Formula	Space group	Theory	Remark	Energy of mixing ΔE_mix (reference states: Fr2RhF5 and Cs2RhF5, both in space group P4/mmm) [meV per atom]
FrCsRhF5	Pmmm	DFT (r2SCAN)	doubtful: the cell and its end members may not have kept one structure	-0.051